[GW (G₀W₀@PBE)] Cd₂SSe (P-4m2), +2% uniaxial deformation along [001]: calculated energy gap = 1.50 eV
[DFT-PBEsol] BeTe (F-43m), +1% uniaxial strain along [111]: mh* (harmonic average over directions) = 0.278 m0, G_VRH = 40.97 GPa, Hill Young's modulus EH = 99.95 GPa, elastic strain energy = 0.711 meV per atom, uniaxial tensile stress (negative in compression) = 1.184 GPa